{"compound": "one HF molecule on free-standing graphene with a divacancy whose 4 rim atoms are replaced by N", "method": "HSE06-D3(BJ) on r2SCAN+rVV10 geometries", "remark": "r2SCAN+rVV10 missed its lab check on the few such cases measured", "adsorption energy (in its physisorption well, negative if bound) [eV]": -0.590}
{"compound": "clean AlAs(110)", "system": "reaction P2(g) → P2* (adsorption of a growth species), 1.36 nm² cell", "method": "RPBE//r2SCAN+rVV10", "remark": "not checked against measurements", "adsorption energy (negative if bound) [eV]": -0.53}